{"compound": "hydroxylated α-cristobalite SiO2(101) (single silanols, 4.9 OH/nm²)", "system": "C atom (in C6H15HfO3; bonded to 2 H, O and C; one of 3 alike) of the adsorbed product of the step O-H* + Hf(OEt)4 → O-Hf(OEt)3* + EtOH, adsorbed at an areal density of 0.61/nm²", "method": "HSE06 ΔSCF on r2SCAN+rVV10 geometries", "remark": "its lab check passed, but had no case like this; the product may have lower forms", "core-level C 1s binding energy (from the vacuum level of the adsorbate-free surface, calibrated to one measured line) [eV]": 291.77}